Q: What does r2SCAN+D3(BJ)-ATM give for the (110) surface of KF [Fm-3m] (9.4 Å film)?
A: The surface energy σ is 0.6 J m-2.

Q: What does DFT-PBE give for a two-dimensional crystal of ordered In0.5Ga0.5Se0.625S0.375?
A: The CBM effective mass is 0.20 mₑ.